Simulation summary

A Li-for-Zn substitution (LiZn) in BaLa2ZnS5 (I4/mcm) was studied in r²SCAN with HSE06 band edges, where its emission width at 300 K (electron capture at charge 0) equals 0.44 eV. S on F's site in TmMoO4F (C2/m) was studied in r²SCAN with HSE06 band edges (remark: further charges may be stable), where its emission width at 300 K (hole capture at charge -1) equals 0.65 eV.